When a 2D form of MnFeS$_{2}$ (space group P$\bar{4}$m2, #115) (thickness of 4 layers) is calculated with rVV10 (remark: doubtful), the spin polarisation in the vicinity of the Fermi level is 51.16 % and the largest local spin magnetic moment μ$_{spin}$ is 2.892 μ_B. We ran DFT-r2SCAN on LiCuAg$_{2}$ZrSe$_{4}$ (space group P$\bar{4}$2m, #111) (remark: doubtful: the cell and its end members may not have kept one structure) and found that its LiAg$_{3}$ZrSe$_{4}$–LiCu$_{3}$ZrSe$_{4}$ mixing energy (P$\bar{4}$3m endmembers as reference) is -13.23 meV per atom.